Calculations on Sr2Al2O5 (C2/m) with HSE06 yield an average Al-site bond length (5 nearest neighbors) of 1.859 Å.